DFT (PBEsol) run on tungsten ditelluride, bromine on the tellurium site (Br_Te) (site 1 of 2) in a sheet, 6.25% Br finished: work function = 4.36 eV
DFT (PBE) run on antifluorite magnesium plumbide finished: density of states within about 0.4 eV of the Fermi level = 0.156 states/eV per atom
DFT (PBEsol) run on Ge3C (space group P-4m2) finished: volume = 16.9 Å³ per atom
PET-MAD-S 1.6+D3(BJ) (machine-learned potential) run on PtPdTe4 (space group P2_1/c, #14), (010) surface, 10.2 Å film finished: surface energy = 0.40 J/m²
DFT (PBEsol) run on PtZnGa2Al2 (space group R3m, #160), (010) surface, 4.2 Å film finished: density of states within about 0.2 eV of the Fermi level = 0.439 states/eV per atom
PET-OMat-S (machine-learned potential) run on cubic strontium stannate (space group Pm-3m, #221) finished: bulk modulus = 142 GPa
DFT (PBE) run on InGaO3 (space group P63/mmc), Ge substituting for Ga, 16.7% Ge finished: lattice constant a = 3.388 Å, lattice constant c = 12.21 Å, mean distance from the doped site to its 5 nearest neighbours = 1.900 Å, change in volume per atom = 1.090 %
DFT-LDA run on lithium hydride (space group Fm-3m, #225), (110) surface, 11.4 Å film finished: ionization potential = 4.46 eV
DFT (PBE) run on HfPtBi (space group I4mm, #107) finished: formation energy = -0.50 eV per atom
r2SCAN meta-GGA run on GaSn (space group I-4m2, #119) finished: volume = 23.1 Å³ per atom
DFT (PBEsol) run on tantalum carbide (space group P6_3mc, #186), (11-20) surface, 3.4 Å film (remark: doubtful: the average over energy may be far from the value at the Fermi level itself, and can even change the other way) finished: density of states within about 0.2 eV of the Fermi level = 0.355 states/eV per atom
DFT (PBEsol) run on Sc2InN3 (space group Immm, #71), (001) surface, 14.4 Å film finished: ionization potential = 3.72 eV
revPBE run on Ti2SiGeN4O2 (space group P1) (remark: doubtful) finished: hole mass (harmonic mean over directions) = 1.835 m_e
DFT (PBEsol) run on α-AgGaO2 (space group R-3m), neutral Ga vacancy, 28-atom cell finished: mean outward shift of the defect site's first shell of neighbours = 0.192 Å, largest shift of a host atom = 0.193 Å
revTPSS run on HfW3O8 (space group P1) (remark: doubtful: it includes the strain energy of another functional's geometry) finished: formation energy = -1.97 eV per atom
DFT (PBEsol) run on ordered GaSb0.75As0.25 (space group P-43m, #215) finished: density = 5.524 g/cm³, mean distance to the nearest neighbour = 2.553 Å, lattice constant a = 6.002 Å, mean distance from As to its 4 nearest neighbours = 2.506 Å, mean distance from Sb to its 4 nearest neighbours = 2.631 Å
DFT (PBE) run on antifluorite lithium selenide (space group Fm-3m, #225), (110) surface, 17.0 Å film finished: electron affinity = 2.13 eV
PET-OMat-S (machine-learned potential) run on CoCu (space group Pmmn, #59) finished: lowest optical phonon at the zone centre (negative if imaginary) = 131.1 cm⁻¹
SevenNet-l3i5 (machine-learned potential) run on Ca2Ir2SO5 (space group Cm, #8) finished: formation energy = -1.44 eV per atom
DFT (PBE) run on MoAl12 (space group Im-3, #204), (001) surface, 11.4 Å film finished: density of states within about 0.2 eV of the Fermi level = 0.452 states/eV per atom
optB88-vdW run on ordered TaBr2.5Cl1.5 (space group Cm, #8), neutral bromine vacancy (V_Br) (site 2 of 3), 30-atom cell, from the pure elements (remark: doubtful: it includes the strain energy of another functional's geometry) finished: formation energy = 3.03 eV
DFT (PBE) run on MgCd2SeTe2 (space group P3m1), (11-20) surface, 9.1 Å film finished: ionization potential = 5.54 eV
DFT (PBE) run on TiCu, thin (001)-oriented layer, about 12 Å thick, with Zr for the outermost Ti finished: mean distance to the nearest neighbour = 2.626 Å, height between the outermost atoms = 10.48 Å, distance from a replaced site to the nearest atom of the rest of the film = 2.754 Å
DFT-LDA run on ScInGaN3 (space group P3m1, #156), (11-20) surface, 9.5 Å film finished: ionization potential = 4.81 eV